{"compound": "Ge2PdRu", "space_group": "Pmn2_1", "system": "(100)-plane biaxial strain: +1.5%", "method": "DFT (PBE)", "atomic volume [A^3/atom]": 15.9}
{"compound": "CN4Si2", "space_group": "Aea2", "system": "ε_biax = +3.6% in the (001) plane, all other strains zero", "method": "SCAN", "calculated smallest valence-to-conduction band gap at the same k-point [eV]": 4.745}